At the GGA-PBE level, Pb substituting for Cu in CuGaTe₂ (space group R3̄m) (1 in 7) shows a near-Fermi-level density of states (DOS, window half-width ≈ 0.4 eV) of 0.520 states/eV per atom.

At the PBEsol0 level, Te substituting for I in Na3Cl2I (space group P-3m1) (1 in 4) shows a calculated widest band gap in the vicinity of the Fermi level of 2.305 eV, a calculated E_gap (HOMO-LUMO) of 0.000 eV and a maximum spin magnetic moment on a single atom of 0.451 μ_B.

At the GGA-PBEsol level, ordered Si₀.₅Ge₀.₅ (1 1 0) (space group C2/c) (9.9 Å film, hydrogen-capped) shows a valence band maximum below the vacuum level of 4.73 eV.

At the DFT-LDA level, Mn₃Sn (space group P6₃/mmc) shows a magnetization M of 1.31 μB/atom.

At the DFT-LDA level, Ga3B4As7 (space group Cm) shows a calculated widest band gap in the vicinity of the Fermi level of 0.410 eV.

According to GGA-PBEsol, a neutral vacant O site (site 3 of 6) in SiCO₄ (space group P2) (36-atom cell) has a largest host-atom relaxation distance of 0.363 Å.

At the revPBE+D3(BJ) level, ordered Ba₀.₅Sr₀.₅ (0 1 0) (space group Cmmm) (13.4 Å film) shows a near-Fermi-level density of states (DOS, window half-width ≈ 0.2 eV) of 1.175 states/eV per atom.

According to GGA-PBE, MgSiO₃ (space group C2/m) has a lattice constant a of 10.79 Å, a lattice parameter b of 2.829 Å and a unit-cell edge length c of 6.379 Å.

At the GGA-PBEsol level, the (11-20) surface of ScGaAlN3 (space group P3m1) (6.1 Å film) (remark: doubtful: it includes the strain energy of another functional's geometry) shows a γ_surf of 2.33 J/m2.

At the r²SCAN level, theta-TaN (space group P6̄m2) shows a near-Fermi-level density of states (DOS, window half-width ≈ 0.4 eV) of 0.040 states/eV per atom.

According to GGA-PBEsol, Mo substituting for Nb in NbSi₂ (space group P3₁12) (1 in 9) has a near-Fermi-level density of states (DOS, window half-width ≈ 0.4 eV) of 0.327 states/eV per atom.

According to PET-OMAD-S+D3(BJ) (machine-learned potential), a sheet of In2SeS (space group R3m) (4 layers) has a cleavage energy of 0.49 J/m2.

At the r²SCAN level, SnGeO4 (space group Cmmm) shows an average volume per atom of 10.7 Å3/atom.

At the LAK level, La substituting for Y in YRh₂ (space group Fd3̄m) (12.5% La) shows a near-Fermi-level density of states (DOS, window half-width ≈ 0.4 eV) of 0.633 states/eV per atom.

At the r²SCAN level, half-Heusler ScPdSb (1 1 0) (11.1 Å film) shows a γ_surf of 1.33 J/m2.

According to GGA-PBE, BaCP₂ (101̄0) (space group R3̄m) (7.5 Å film) has a valence band maximum below the vacuum level of 4.17 eV.